Simulation summary

r2SCAN run on Si7Ge3Sn4 (R3m), at 4.5 GPa finished: calculated band gap = 0.00 eV
PBE run on 6H-SiC (P63mc), +2% biaxial strain in the (10-10) plane finished: m_e* = 0.51 m_e; vs experiment: unstrained SiC (6H, P63mc): electron mass = 0.61 m_e
MACE-MPA-0 (machine-learned potential) run on ordered Ba₀.₅Sr₀.₅HfO₃ (Fm3̄m, cubic) finished: speed of sound (longitudinal, polycrystalline) = 6.159 km/s, transverse acoustic velocity v_T in polycrystalline form = 3.569 km/s, Debye temperature Θ_D from the average sound velocity = 483.2 K
r2SCAN+rVV10 run on SnOS (P4/nmm, tetragonal) finished: mean atomic volume = 15.8 A^3/atom
PBEsol run on wurtzite CdSe finished: calculated band gap = 0.54 eV; vs experiment: band gap = 1.7 eV (hexagonal)
PBE+U run on Mn₂Ni₂Ta₂O₉ (P3̄c1, trigonal) finished: heat of formation = -2.44 eV atom⁻¹
PBE run on SrSeO₄ (F4̄3m, cubic) finished: m_e* = 0.42 m_e
PBE run on CoGe (Pm3̄m, cubic) finished: elastic stiffness constant C12 = 122.5 GPa, elastic stiffness constant C44 = 29.22 GPa, largest single-site spin moment (m_max) = 0.827 Bohr magnetons, Hill-averaged Poisson ratio = 0.393, speed of sound (longitudinal, polycrystalline) = 4.818 km/s, transverse acoustic velocity v_T in polycrystalline form = 2.024 km/s